First-principles data

Co5CrTi6 in #65 / PBEsol / net magnetic moment μ: 0.2 μ_B/atom
RhCo3Pt2 in #25 / LDA / net magnetic moment μ: 1.1 μ_B/atom